According to GGA-PBE, MnCoNi2 [F-43m] has a net moment of 1.58 μB/atom. According to r2SCANh, Br7 Cl1 Ta1 Y1 [No. 1] has a calculated smallest direct gap of 2.399 eV. At the DFT-LDA level, SnSi7 [Pmm2] shows a calculated band gap of 0.27 eV. At the rev-vdW-DF2 level, Ge1 Se2 Sn1 [No. 26] (+1% biaxial strain in the (001) plane, other dimensions held) shows a calculated smallest direct gap of 0.886 eV. At the rVV10 level, WZr2TiSi4 [Pm] (on the lattice of HfZr2TiSi4) shows a calculated band gap of 0.00 eV. According to rev-vdW-DF2, 1T-HfSe2 [No. 164] (+3% biaxial strain in the (0001) plane) has a mean electron mass of 0.57 m_e. According to rev-vdW-DF2, Bi2 Ge2 S1 Te4 [No. 160] has a hole mass (harmonic mean over directions) of 0.847 m_e. Experimentally, Nb2O5 (P2/m) has a formation enthalpy of -1902 kJ/mol, or -2.8162 eV/atom (α, 298 K). At the GGA-PBE level, Nb2O5 [P2/m] shows an energy of formation of -2.60 eV/atom.